Calculated properties

PBEsol gives interstitial Ni in wurtzite AlN [P63mc] (in the lowest form on its migration path) (remark: the supercell may bias an open shell's anisotropy; not checked against measurements) an algebraically smallest eigenvalue of Pij, the elastic dipole tensor, in the +2 charge state with EF at the valence-band edge (positive if the crystal expands) of 5.7 eV, an intermediate principal value of the elastic dipole tensor (positive = expansive) for charge state +2, Fermi level at the VBM of 5.7 eV and an elastic dipole tensor, max. principal value (q = +2, EF at VBM, > 0 for expansion) of 17.6 eV.